{"compound": "In₂Ga₂As₃Sb", "space_group": "Cm", "method": "SevenNet-l3i5 (machine-learned potential)", "minimum optical phonon frequency ω_min at the Γ point (imaginary modes negative) [cm^-1]": 41.20}
{"compound": "HfTaC₂", "space_group": "P4/mmm", "system": "same cell size and shape as TiTaC₂", "method": "PBE", "DOS near EF (about ±0.2 eV) [states/eV per atom]": 0.252, "mean magnitude of the group velocity on the Fermi surface [10⁵ m/s]": 8.307}
{"compound": "In₄PSb₃", "space_group": "P3m1", "method": "PET-OMat-S (machine-learned potential)", "single-crystal elastic constant C44 [GPa]": 15.96}
{"compound": "CoPd", "space_group": "R3̄m", "system": "+1.5% (101̄0) biaxial strain", "method": "WC", "magnetization M [μB per atom]": 1.1, "lab value": "unstrained CoPd (phase not stated): saturation moment per atom = 1.16 μB"}